First-principles data

Formula, Space group, System, Method, Remark, Result
ZrSiO4, "I4_1/amd, #141", Si-site Ag, DFT-HSE06, -, "distance from the Ag atom to its nearest neighbour, O (charge -1) 1.86 Å; displacement of the Ag atom from the lattice site (charge -1) 0.60 Å; distance from the Ag atom to its nearest neighbour, O (charge -2) 1.91 Å; displacement of the Ag atom from the lattice site (charge -2) 0.64 Å; distance from the Ag atom to its nearest neighbour, O (charge -3) 1.99 Å; displacement of the Ag atom from the lattice site (charge -3) 0.86 Å"
PbZrO3, "Pbam, #55", Ag interstitial, DFT-HSE06, this charge state isn't settled, "distance from the Ag atom to its nearest neighbour, O (charge -3) 2.37 Å; distance from the Ag atom to its nearest neighbour, O (charge -5) 2.35 Å"